barium nickel oxide (Ba₂Ni₃O₈) (space group C2/m, no. 12); r2SCAN+U; phonon free energy F_ph(50 K) 69 meV atom⁻¹; phonon free energy F_ph(100 K) 67 meV atom⁻¹; phonon free energy F_ph(200 K) 59 meV atom⁻¹; phonon free energy F_ph(298 K) 43 meV atom⁻¹; phonon free energy F_ph(600 K) -41 meV atom⁻¹; phonon free energy F_ph(1000 K) -207 meV atom⁻¹
BaAg2ZnF8 (space group P-1), at 300 K; DFT-r2SCAN; median group velocity of heat-carrying phonons along the direction of highest thermal conductivity 1.6 km s⁻¹; median τ_ph (heat carriers, highest-κ direction) 5.0 ps